First-principles data

formula  case  functional  remark  VFE of Cu [eV]  self-interstitial formation energy in Cu [eV]
Cu self-diffusion along the coincidence interface of Cu(111) with Si-terminated 3C-SiC(111)  surface cell ratio 13:9, misorientation 13.9°, ε1 = -1.4% and ε2 = -1.4% in SiC  RPBE  the same calculation in r2SCAN missed its lab check; an idealized interface  0.87  1.83
Cu self-diffusion along the coincidence interface of Cu(001) with TiN(001)  surface cell ratio 13:9, misorientation 33.7°, ε1 = 1.5% and ε2 = 1.5% in TiN  RPBE  the same calculation in r2SCAN missed its lab check; an idealized interface  0.31  0.34
Cu self-diffusion along the coincidence interface of Cu(111) with O-terminated α-quartz SiO2(0001)  matched at 4:1 surface cells, rotated by 0°, SiO2 strained by 2.8% and 2.8%  r²SCAN  this method missed its lab check; an idealized interface  0.25  0.54
Cu self-diffusion along the coincidence interface of Cu(111) with two sheets of graphene  12:13 surface unit cell match, twist angle 16.1°, graphene strain -1.5% and -1.5%  r2SCAN+rVV10  the same calculation in r2SCAN missed its lab check; an idealized interface  0.94  0.97
self-diffusion along the symmetrical Σ9 (114)[11̄0] tilt boundary in face-centered cubic copper  -  PBEsol  the same calculation in r2SCAN missed its lab check  0.97  1.82
Cu self-diffusion along the coherent interface of Cu(111) with two sheets of h-BN  surface cell ratio 1:1, misorientation 0°, ε1 = 0.7% and ε2 = 0.7% in BN  RPBE+D4  the same calculation in r2SCAN missed its lab check; an idealized interface  1.18  1.49